- TiNbSi4 (space group C2/m), ε_biax = -0.75% in the (001) plane: r²SCAN distance from Si to its farthest first-shell neighbor 2.815 Å, perpendicular strain ε⊥ along the (001) normal 0.468 %
- GeSi2 (space group Imma), 6 GPa: GGA-PBEsol distance from Si to its farthest first-shell neighbor 2.358 Å, ΔV/V0 -5.920 %
- MoW2Si6 (space group C222), ε_biax = +2.4% in the (100) plane: GGA-PBEsol distance from Si to its farthest first-shell neighbor 2.738 Å, perpendicular strain ε⊥ along the (100) normal -1.130 %
- GeSi2N4 (space group Pm), -1% uniaxial strain along [010]: DFT-LDA distance from Si to its farthest first-shell neighbor 1.765 Å, ⟨ε⊥⟩ 0.211 %
- Y2GeSiO7 (space group Cm), -1.5% strain applied along the [001] axis: GGA-PBE distance from Si to its farthest first-shell neighbor 1.655 Å, ⟨ε⊥⟩ 0.514 %
- Sn2Si7C (space group P1), ε_biax = +2.4% in the (001) plane: r²SCAN distance from Si to its farthest first-shell neighbor 2.611 Å, perpendicular strain ε⊥ along the (001) normal -0.957 %
- TaSiC2 (space group Pm), ε_biax = +2% in the (001) plane: DFT-LDA distance from Si to its farthest first-shell neighbor 2.012 Å, perpendicular strain ε⊥ along the (001) normal -1.663 %
- TiSiN2O (space group P21), ε_biax = +4.5% in the (001) plane: r²SCAN distance from Si to its farthest first-shell neighbor 1.766 Å, perpendicular strain ε⊥ along the (001) normal -4.520 %
- Ge2SiN4 (space group Cc), -1% biaxial strain in the (001) plane: GGA-PBEsol distance from Si to its farthest first-shell neighbor 1.774 Å, perpendicular strain ε⊥ along the (001) normal 0.644 %
- VTiSi4 (space group Amm2), ε_biax = +1.2% in the (010) plane: GGA-PBEsol distance from Si to its farthest first-shell neighbor 3.151 Å, perpendicular strain ε⊥ along the (010) normal -0.912 %
- SnSi2O6 (space group C2), ε_biax = +1.6% in the (001) plane: GGA-PBEsol distance from Si to its farthest first-shell neighbor 1.638 Å, perpendicular strain ε⊥ along the (001) normal -0.614 %
- coesite (SiO2), ε_biax = +2.25% in the (001) plane: r²SCAN distance from Si to its farthest first-shell neighbor 1.631 Å, perpendicular strain ε⊥ along the (001) normal -1.213 %
- Ru3MoZr2Si3 (space group Amm2), +2% strain applied along the [100] axis: r²SCAN distance from Si to its farthest first-shell neighbor 2.795 Å, ⟨ε⊥⟩ -0.740 %
- GeSiO4 (space group P21/c), +1.2% biaxial strain in the (010) plane: GGA-PBE distance from Si to its farthest first-shell neighbor 1.872 Å, perpendicular strain ε⊥ along the (010) normal -1.151 %
- ordered Hf0.125Ti0.875Si (space group Cm), -0.8% strain applied along the [010] axis: r²SCAN distance from Si to its farthest first-shell neighbor 2.813 Å, ⟨ε⊥⟩ 0.231 %
- Ni3CoSi8 (space group Pmmm), +2.25% [001]/[100] shear strain: DFT-LDA (remark: doubtful: the result may have an error that comes from the set-up or the analysis) distance from Si to its farthest first-shell neighbor 2.687 Å